DFT results

Within r2SCAN meta-GGA, BeHg4Se5 (space group I-4) (+1.6% biaxial strain in the (100) plane) is found to have a calculated bandgap of 0.00 eV.